DFT results

Task: estimate the ωB97M-V/SMD//B3LYP-D4 result for the intermediate formed during Hf–O scission of the HfO2 model cluster Hf(OH)F2-OHf(OH)3 by aqueous HCl (3 further explicit waters, etchant at 1 mol/L, its parts already together, a path on which the metal first binds the new group; at this point: with the bond whole and a new group other than water on the metal).
Answer: Wiberg index of the scissile Hf–O bond to the leaving group 0.50, partial charge on the central Hf from IAO population analysis 1.73 e, IAO atomic charge on the departing O atom -0.82 e and Wiberg bond index (WBI) for the new Hf-Cl bond 0.64

Task: estimate the rev-vdW-DF2 result for Rh(CH2CHCH2)3* on CO-precovered Rh(111), 7.6 CO nm⁻² (A = 1.57 nm²) (remark: an adsorbed state may be short-lived).
Answer: nearest-neighbour C_ads–Rh_surf distance 2.17 angstrom, d_max(Rh-C) within the adsorbate 2.48 angstrom and length of the longest C-C bond within the adsorbed species 1.44 angstrom

Task: estimate the r2SCAN on r2SCAN+rVV10 geometries result for a C atom (in C12H9Co2O6; bonded to O and Co, and to N of the surface; one of 2 alike) of reacted dicobalt hexacarbonyl tert-butylacetylene (split into C12H9Co2O6 (on N and Si) and H (on N)) on pristine (0001) facet of β-phase Si3N4 (at a coverage of 0.67/nm²) (remark: the surface is metastable, as it has a lower form; other products may be lower; less sure, as electrons probably drifted into a level that the hole pulls down).
Answer: atoms-in-molecules (AIM) charge on C with the core vacancy present and its charge counted 0.15 e and adsorbate's uptake of Bader electrons in response to core ionisation (overstates the charge transfer) 0.80

Q: What does optB88-vdW//rev-vdW-DF2 give for the reaction CH3CHCH2* → CH2CHCH2* + H* on Si-terminated IrSi(011) (axes b < a < c) precovered with 5.1 Cl per nm² (1.57 nm² cell) (remark: the same calculation in rev-vdW-DF2 missed its lab check on clean surfaces' barriers; the layer rearranges into a higher form than its reference, and a lower one may exist; any barrier to entering the layer is left out)?
A: The transition-state level on the energy profile, with the gas-phase reactant as zero is -0.03 eV.

Task: estimate the optB88-vdW//rev-vdW-DF2 result for the reaction SiH3Cl* → SiH3* + Cl* on Si-terminated PtSi(011) (axes b < a < c) precovered with 17.7 Pt per nm² (1.58 nm² cell) (remark: the same calculation in rev-vdW-DF2 missed its lab check on clean surfaces' barriers; a bond is so stretched that an adsorbate may be little more than its pieces; the path may rise further; only an estimate, as no saddle converged; further bonds break past the saddle; the top lies below the separated reactants or products).
Answer: reverse activation energy relative to the separately adsorbed products 1.08 eV

Task: estimate the transition-state theory on PBEsol with r2SCAN+rVV10's prefactor result for the Ag adatom on single-layer 1T-SnS2 (remark: the same calculation in r2SCAN+rVV10 missed its lab check on barriers).
Answer: Γ_hop per path in the easiest direction at 25 °C 5.5e+06 s⁻¹, Γ_hop per path in the easiest direction at 100 °C 7.2e+07 s⁻¹, Γ_hop per path in the easiest direction at 250 °C 1.3e+09 s⁻¹ and Γ_hop per path in the easiest direction at 400 °C 6.8e+09 s⁻¹

Task: estimate the HSE result for a complex of B at the Si position and an interstitial K atom (B_Si–K_i) in low quartz (SiO2) (charge +1, spin 1/2, about C1 symmetry, nucleus: B with 3 O at 1.35 to 1.38 Å, part of the defect, 2.79 Å from the atom with the most spin) (remark: in a test radical the isotropic part was over 25% off the all-electron value).
Answer: boron-11 hyperfine tensor eigenvalue closest to zero -1.19 MHz, ¹¹B principal hyperfine component A2 (intermediate in magnitude) -1.47 MHz, ¹¹B hyperfine tensor eigenvalue of largest magnitude 1.71 MHz and core polarisation term of the ¹¹B isotropic HFCC 0.02 MHz

Q: What does DD-r2SCAN give for a vacancy of Al in rhombohedral LaAlO3 [R-3c] (net spin 3 μB at charge +2 and 2 μB at charge +1) (remark: the same atoms are lower as another defect; the spin is unsure; from an extrapolated curve; such barriers missed their lab check, and real ones can be far lower)?
A: The classical thermal barrier for electron capture from the 1D configuration-coordinate model, starting charge state +2 is 2.37 eV, the classical hole capture barrier at charge +1 from the configuration coordinate diagram is 0.01 eV and the Marcus barrier for valence-band hole capture by the +1 charge state is 0.02 eV.

Task: estimate the r2SCAN+rVV10 result for the band of the rock of CH3 bonded to C (mixed with the twist of CH2 bonded to C and Ir; twist of CH2 bonded to C and Zn; the highest in wavenumber of 3 such; 2 modes per cell) at the reacting site before the step ZnEt* → Zn* + Et* (earlier: ZnEt2 dissociates at its bond to Et) on clean Ir(111) surface (simulation cell of 1.0 nm²) (remark: such values missed their lab check in r2SCAN+rVV10; noisy force constants).
Answer: harmonic vibrational frequency of the band's lowest mode 1228 cm^-1 and upper end of the band's harmonic frequency range 1236 cm^-1

Task: estimate the GGA-PBEsol result for Ni segregant at the N-terminated Rh(111)/TiN(111) coincidence interface (areal solute density 1/1.00 nm⁻², commensurate 16:13 surface cells, θ = 13.9°, ε(TiN) = -0.4%, -0.4%) (remark: the same calculation in r2SCAN missed its lab check; an idealized interface, with no sites tried inside the TiN).
Answer: Rice-Wang embrittlement energy per solute atom, signed negative for embrittlers and positive for cohesion enhancers, solute ending up on the TiN fracture surface 0.01 eV

Q: What does PBEsol on HSE06 geometries give for F on O's site next to Y on Hf's site in HfZrO4 [Pc] (polar orthorhombic phase, Hf and Zr in alternate (001) planes, charge +1, spin 1/2, on the O site with 2 Hf and 1 Zr at a mean 2.11 Å, about C1 symmetry, nucleus: Zr with 7 O at 2.09 to 2.26 Å, 2.12 Å from the atom with the most spin) (remark: a lower, rearranged state exists; the isotropic part lacks core polarization)?
A: The ⁹¹Zr dipolar hyperfine term T (A∥ = a_iso + 2T) is 0.18 MHz.

Q: What does HSE06 on r2SCAN geometries give for a Ga atom (bonded to 4 O; 3.72 Å from the defect) at interstitial H (charge -1; as a hydroxyl; nearest metals Ga at 2.3 Å, Zn at 2.6 Å, In at 2.7 Å, Ga at 2.7 Å and Ga at 3.0 Å) in amorphous phase of In-Ga-Zn-O with 3:2:1 cation stoichiometry (remark: such values missed their lab check; a learned potential made the glass; it may ionize in a larger cell; metals trap two of the electrons, and in HSE06 such forms are almost never as stable as charge +1)?
A: The ⁷¹Ga C_Q is 24.5 MHz.

Task: estimate the r²SCAN result for an O atom (bonded to 4 Zn; 2.71 Å from the defect) at interstitial H (charge -1; as H on metal; nearest metals Zn at 1.6 Å, Zn at 1.7 Å, Zn at 2.3 Å, Zn at 2.5 Å and Ga at 2.9 Å) in amorphous Ga-Zn oxide (Ga:Zn = 1:2) (remark: such values missed their lab check; a learned potential made the glass; usually not the lowest form at this charge).
Answer: ¹⁷O QCC (C_Q) -2.69 MHz and EFG tensor asymmetry 0.39

Task: estimate the HSE06-D3//r2SCAN+rVV10 result for Hf(NMe2)4 adsorbed on a free monolayer of MoSe2 (molecularly adsorbed at 0.66 per nm²) (remark: not checked against measurements).
Answer: electronic adsorption energy ΔE_ads, exothermic negative -1.10 eV

Q: What does optB88-vdW on rev-vdW-DF2 geometries give for an ordered monolayer of the thiol C10H5F17S (R-SH → RS* + ½ H2, R = 1H,1H,2H,2H-perfluorodecyl) on bare Cu(110) surface (remark: this kind of calculation missed its lab check; without the metal adatoms that real thiolates bind)?
A: The surface density that minimises the energy per adsorbed molecule (2.79, 3.19 and 3.72 compared) is 2.79 molecules/nm².

Task: estimate the r²SCAN result for Fe at the Ta position (Fe_Ta) in TaSi2 [P6222, #180].
Answer: net Bader charge of iron 0.26 e, local magnetic moment on Fe 2.17 μB, relaxation volume ΔV_rel -5.5 Å³, closest Fe-Si contact 2.53 angstrom and closest Fe-Ta contact 3.25 angstrom

Q: What does GGA-PBEsol give for S_Ta at the 1/2⟨111⟩ screw dislocation in Ta [Im-3m, #229] (slip vector 1/2⟨111⟩, line sense along ⟨111⟩, one defect per 8.5 Å of dislocation length)?
A: The S nearest-neighbour distance at the dislocation core is 2.52 angstrom, the Löwdin charge on S at the dislocation core is 0.03 e, the distance from the dislocation core center to the most stable site is 2.1 angstrom and the percentage excess in Voronoi volume at its preferred site in the pristine core is 2.5 %.

Task: estimate the r2SCAN ΔSCF result for a complex of Ti at the Ga position and Zn at the Ga position (Ti_Ga–Zn_Ga) in beta-Ga2O3 (charge 0, on the Ga site with 6 O at 1.94 to 2.07 Å, atom: O with 1 Ti at 1.82 Å, 1 Ga at 1.85 Å and 1 Zn at 2.14 Å, 1.8 Å from the defect) (remark: such values missed their lab check).
Answer: O 1s core-level shift relative to the same site in the perfect crystal 0.12 eV, O 1s binding energy minus its site-averaged value in the defect-free lattice -0.10 eV, initial-state component of the oxygen 1s XPS chemical shift, referenced to the same crystallographic site in the defect-free host 0.46 eV and final-state term of the O 1s CLS (referenced to the equivalent site in the defect-free bulk) -0.34 eV

Q: What does r2SCAN+rVV10 give for the removal of one surface atom as MgF2(g) on F-substituted hydroxylated MgO(111) (13.1 bridging OH/nm² before substitution, 13.1 OH/nm² replaced) (cell area 0.92 nm²) (remark: not checked against measurements; an upper bound)?
A: The energy required for removal at the least strongly held site found, any ligands being taken from the surface is 7.11 eV.

Q: What does harmonic transition-state theory on RPBE//rev-vdW-DF2 give for I transfer from adsorbed SiI2OH to the Mo/Si-terminated tetragonal MoSi2(110) surface to give SiIOH* and I*?
A: The log10(k1/s⁻¹), forward step, T = 200 °C is 11.3, the log10(k1/s⁻¹), forward step, T = 300 °C is 11.5, the log10(k1/s⁻¹), forward step, T = 400 °C is 11.6 and the log10 of the reverse rate constant in s⁻¹ at 300 °C, per site at unit coverages is 11.5.

Task: estimate the HSE06-D3(BJ)//r2SCAN+rVV10 result for the reaction Ga(CH3)3(g) + H* → Ga(CH3)2* + CH4(g) (exchange with a surface group; the molecule's C atom bonds to the surface group's H atom, and the rest of the molecule stays on the surface) at a surface P atom on H-passivated GaP(001) with a 2×2 reconstruction (one H atom per surface dimer, 1.18 nm² supercell) (remark: not checked against measurements).
Answer: Ea from the adsorbed state 0.96 eV, transition state energy with respect to the isolated reactants -0.09 eV and effective energy barrier including the desorption step (largest climb from any state to any later state) 0.96 eV

Q: What does r2SCAN+rVV10//rev-vdW-DF2 give for atomic Cl adsorbed on Ru/Si-terminated CsCl-type RuSi(110) precovered with 8.2 Cl per nm² (A = 0.97 nm²) (remark: the same calculation in rev-vdW-DF2 missed its lab check on clean surfaces; the surface itself rearranges; the layer rearranges into a higher form than its reference, and a lower one may exist; the layer has a lower arrangement that the search missed; the search may have missed a lower arrangement of the layer)?
A: The adsorbate binding energy (negative = attractive) is -2.30 eV and the E_ads − E_ads(clean surface), positive if weaker is 0.77 eV.

Task: estimate the rev-vdW-DF2 result for Cu(hfac)(cod)(ads) → Cu(cyclo[CCH2CH2CHCHCH2CH2CH])(hfac)(ads) + H(ads) on Al-terminated θ-CuAl2(001) bearing 1.6 CH3CH(CH2)CH3 per square nanometre (1.83 nm² cell, cod: 1,5-cyclooctadiene, hfac: hexafluoroacetylacetonate) (remark: this method missed its lab check on clean surfaces' barriers; the layer has a lower arrangement that the search missed; the barrier may be too high, as the path starts above the reactants' lowest state; the barrier may be too low, as DFT didn't follow the whole path).
Answer: transition-state level on the energy profile, with the gas-phase reactant as zero -2.38 eV

Task: estimate the r2SCAN-D4//rev-vdW-DF2 result for solid Fe(C11H16O2)(CO)3 (C11H16O2 has SMILES CC(C)(C)C(=O)OC1=CC=CCC1) (molecular solid, space group: P21/c, formula units per primitive cell: 4) (remark: the same calculation in rev-vdW-DF2 missed its lab check on differences between like compounds).
Answer: E_sub (no ZPE or thermal corrections) 102.3 kJ/mol, ΔH_sub(298 K) estimated as ΔE_static − 2RT 97.4 kJ/mol and ΔE_disp (D4 part of the static sublimation energy) 62.5 kJ/mol